DFT results

Compound	Symmetry	Case	Method	Remark	Result
La-doped antipolar orthorhombic Pbca Hf₀.₅Zr₀.₅O₂ with 12.5% La on the cation sites and 3.12% charge-compensating O vacancies on the O sites	-	Hf₁₄Zr₁₄La₄O₆₂ SQS supercell, one configuration, matched to the polar phase's (111) plane at -2% biaxial strain, own lowest-energy orientation	r2SCAN+rVV10	not checked against measurements	shortest lattice parameter of the pseudocubic cell 5.038 Å; intermediate pseudocubic lattice parameter 5.142 Å; longest edge of the pseudocubic cell 5.260 Å
interstitial O near the interface of SiO₂ on the polar faces of 4H-SiC	-	d = 5.0 Å into a-SiO₂, interface 2 (4H-SiC C face, (0001̄)), 2Si bonded at charge 0, 2Si bonded at charge -2	HSE	one site in one model; includes a wider rearrangement of the stack; the defect moves or rebonds away from this site; not converged with the cell's size; its depth differs with its charge; this method missed its lab check	trap energy ET − EV for the -1/-2 transition, with EV of 4H-SiC 2.23 eV; ε(-1/-2) relative to the conduction band minimum of 4H-SiC, measured downward 0.91 eV; E(-1/-2) − EV, with EV of amorphous SiO₂ 4.39 eV; depth of the (-1/-2) defect level below the conduction band edge of amorphous SiO₂ 3.08 eV
AlCu₃	Pmmn, No. 59	C at a vacancy of Cu near Cu on Al's site, axes labelled so that a is shorter than b	LAK + defect scattering theory	not checked against measurements; another form has nearly the same energy	Δρ0,avg/c in the dilute limit 13.3 μΩ cm per at.%
transition state of the gas-phase ligand exchange Cu(dmap)2 + Zn(C2H5)2 → Cu(C2H5)(dmap) + Zn(C2H5)(dmap)	-	doublet path; dmap: 1-dimethylamino-2-propoxide	ωB97X-D3(BJ)	-	length of the developing zinc–oxygen bond 2.02 Å; Mayer bond order (MBO) of the Zn–O bond being formed 0.29
amorphous Al2O3 on β-Ga2O3(-201)	-	O atom (bonded to 2 Al at 1.76 to 1.78 Å and 1 Ga at 2.22 Å; 4.6 Å from the defect's centre; 1.0 Å into the amorphous Al2O3 from the interface) at an O vacancy (charge 0; 0.8 Å into the β-Ga2O3 from the interface) in a stack	r2SCAN ΔSCF on HSE06 geometries	atoms' shifts narrowly missed their lab check; one small model of the interface; the glass has partly ordered; includes this model's interface dipole	O 1s core-level shift relative to the mean line in defect-free β-Ga₂O₃ -0.15 eV
elementary step AlH(CH₃)I* → Al(CH₃)I* + H* on the Al/Cu-terminated θ-CuAl₂(101) surface	-	-	harmonic transition-state theory on r2SCAN+rVV10//rev-vdW-DF2	the same calculation in rev-vdW-DF2 missed its lab check on barriers	log10(k1/s⁻¹), forward step, T = 200 °C 10.9; log10(k1/s⁻¹), forward step, T = 300 °C 11.4; log10(k1/s⁻¹), forward step, T = 400 °C 11.7; log₁₀(k_−1/s⁻¹), reverse step, per site with θ = 1 for each reacting adsorbate, T = 300 °C 9.6; log10 of the reactive sticking probability at 300 °C 0.0
SiHI2 adsorbed on Co/Si-terminated CoSi(100) precovered with 3.4 CH2CHCH2 per nm²	-	1.17 nm² cell	rev-vdW-DF2	the layer rearranges into a higher form than its reference, and a lower one may exist	shortest I–Co bond length between adsorbate and surface 2.61 Å; shortest I–Si bond length between adsorbate and surface 3.06 Å; shortest Si–Co bond length between adsorbate and surface 2.20 Å; shortest Si(adsorbate)–Si(surface) bond length 2.89 Å; longest iodine-silicon bond length in the adsorbate 2.77 Å; d(Si–H) in the adsorbate 1.49 Å
HfSSe (S-Hf-Se from the bottom) on ZrS₂ bilayer midway between AbC AcB and AbC BaC stacking	-	stacking written from the bottom layer up, anion sites capitalized, lattice mismatch fully accommodated by strain	LDA	not checked against measurements	energy referenced to the AbC AcB stacking order 11.34 meV per unit cell; interlayer spacing d (between the facing atomic planes) 2.956 Å; out-of-plane potential difference (top minus bottom, in vacuum) -2.0 mV